Calculated properties

DFT-r2SCAN predicts that ThSr2S3 (space group C2/m) has a cell volume per atom of 25.6 Å³ per atom.

DFT-HSE06 gives FeOCl-type TiNI a calculated band-gap energy of 0.59 eV.

r2SCAN+rVV10 gives AcLa4 (space group R-3m) a cell volume per atom of 37.7 Å³ per atom.

r2SCAN+rVV10 gives CeNF (space group R-3m) a decomposition energy ΔE_d (compound minus competing phases) of 13 meV/atom.